Computed values

With LAK on r2SCAN geometries, we obtain for an O atom (bonded to 2 In, 1 Ga and 1 Zn; 3.39 Å from the defect) at an O vacancy holding one H (charge +1; as H on metal; the missing O was bonded to 2 In and 1 Ga; nearest metals In at 2.0 Å, In at 2.2 Å, Ga at 2.9 Å, Ga at 3.1 Å and Zn at 3.2 Å) in InGaZnO4 (amorphous, low density, 5.53 g/cm³) (remark: such values missed their lab check; a learned potential made the glass) a ¹⁷O NMR quadrupolar coupling parameter C_Q of 2.81 MHz.

With r2SCAN-D4//ωB97X-D3(BJ), we obtain for the gas-phase ion-pair formation e⁻ + ZnMe(hmds) → Zn(hmds)⁺ + CH3⁻ + e⁻ (hmds: bis(trimethylsilyl)amido) (remark: not checked against measurements) a thermodynamic energy threshold E_thr at 0 K of 10.49 eV.

With r2SCAN+rVV10, we obtain for a free-standing (111) film of 5 cation layers cut from non-polar orthorhombic (Pbcn) HfO2 (indexed on a 4.9 × 5.7 × 5.2 Å cell, with 4 H2O taken up on each face per 48 Å² cell) (remark: not checked against measurements; some molecules are loosely bound and turn easily; sensitive to the arrangement of H) an average bond length of OH bonded to 2 cations on the surface with the lower vacuum level of 2.12 angstrom, a mean QTAIM charge of OH bonded to 2 cations at the surface with the lower vacuum energy level of -0.68 e, a mean Bader charge of H2O bound to no cations (at the face with the lower vacuum level) of -0.01 e, an average bond length of H2O bonded to 1 cation on the surface with the lower vacuum level of 2.28 angstrom and a mean QTAIM charge of H2O bonded to 1 cation at the surface with the lower vacuum energy level of 0.00 e.

With r2SCAN, we obtain for an O atom (bonded to 2 In, 1 Ga and 1 Zn; 3.43 Å from the defect) at interstitial H (charge +1; as a hydroxyl; nearest metals Zn at 2.4 Å, In at 2.6 Å, In at 2.7 Å, Zn at 2.8 Å and Ga at 2.9 Å) in amorphous mixed oxide of indium, gallium and zinc in the atomic proportions 2:2:1 (remark: not checked against measurements; a learned potential made the glass; without the cell's charged background, about 0.2 eV higher per unit of positive charge; with the core hole its sign may differ) an O 1s BE shift (initial state only) vs. mean O BE of the defect-free film of 0.22 eV and an O 1s BE shift (initial state only, same atom, defective minus pristine) of 0.13 eV.